- Ti at the coincidence interface of Mo(110) with Ti-terminated TiN(111), optimal segregation site, A = 0.98 nm² per solute, coincidence lattice of 14:13 surface meshes, azimuthal rotation 0.8°, TiN strained by 0.2% and -2.7%: r2SCAN (remark: an idealized interface, with no sites tried inside the TiN) shortest Ti-Mo distance from the solute 2.68 Å, Bader charge of the Ti solute 1.20 e, Hirshfeld magnetic moment of the Ti solute 0.00 μB, Voronoi volume of the Ti solute 15.7 Å³
- bcc Mo bicrystal with Ti at its Σ3 (110) twist boundary, ground-state solute position, one solute per 0.84 nm² of boundary: r2SCAN shortest Ti-Mo distance from the solute 2.73 Å, Bader charge of the Ti solute 1.21 e, Voronoi volume of the Ti solute 15.6 Å³